Crystal  Method  Result
tetragonal YSi2(001)/cubic BaO(100)  r2SCAN+rVV10  minimum atom–atom distance between film and substrate 1.85 angstrom; interfacial dipole 3.59 eV
Fm-3m Al(110) on Fd-3m MgAl2O4(110)  r2SCAN+rVV10  minimum atom–atom distance between film and substrate 1.75 angstrom; interfacial dipole 0.620 eV
cubic Co2MnSi(110)/orthorhombic SrSnO3(001)  r2SCAN+rVV10  minimum atom–atom distance between film and substrate 1.75 angstrom; interfacial dipole 0.892 eV
hexagonal LaCu2(10-11)/orthorhombic AlGaN2(010) [wurtzite (10-10)]  r2SCAN+rVV10  minimum atom–atom distance between film and substrate 2.31 angstrom; interfacial dipole -1.79 eV
cubic SrPd2(110)/orthorhombic CaTiO3(001)  r2SCAN+rVV10  minimum atom–atom distance between film and substrate 2.40 angstrom; interfacial dipole -0.0832 eV
R-3m PdCoO2(01-12) on F-43m BAs(110)  r2SCAN+rVV10  minimum atom–atom distance between film and substrate 1.45 angstrom; interfacial dipole 0.464 eV
cubic YPd3(100)/cubic BaZrO3(100)  r2SCAN+rVV10  minimum atom–atom distance between film and substrate 2.61 angstrom; interfacial dipole 1.08 eV
hexagonal Ti3Al(10-10)/cubic AlSb(110)  r2SCAN+rVV10  minimum atom–atom distance between film and substrate 2.54 angstrom; interfacial dipole -0.0683 eV
hexagonal Hf5Ge3(0001)/trigonal La2O3(0001)  r2SCAN+rVV10  minimum atom–atom distance between film and substrate 2.03 angstrom; interfacial dipole 1.69 eV
Fm-3m Al(111) on P63mc InN(0001)B, fit 4  r2SCAN+rVV10  minimum atom–atom distance between film and substrate 1.85 angstrom
tetragonal ZrAl3(001)/cubic CaS(100)  r2SCAN+rVV10  minimum atom–atom distance between film and substrate 2.69 angstrom; interfacial dipole 1.33 eV
W(100) [Pm-3n]/orthorhombic BaH2(100)  r2SCAN+rVV10  minimum atom–atom distance between film and substrate 1.83 angstrom; interfacial dipole 1.89 eV
cubic FeCo(110)/cubic BAs(110)  r2SCAN+rVV10  minimum atom–atom distance between film and substrate 2.20 angstrom; interfacial dipole 0.222 eV
Fd-3m LaNi2(110) on Ama2 Sr2SnS4(100)  r2SCAN+rVV10  minimum atom–atom distance between film and substrate 2.16 angstrom; interfacial dipole -0.00959 eV
I4/mmm In(110) on P63mc PbI2(0001)  r2SCAN+rVV10  minimum atom–atom distance between film and substrate 3.71 angstrom; interfacial dipole 0.111 eV
tetragonal Nb5Si3(100)/cubic KCl(100)  r2SCAN+rVV10  minimum atom–atom distance between film and substrate 2.58 angstrom; interfacial dipole 1.90 eV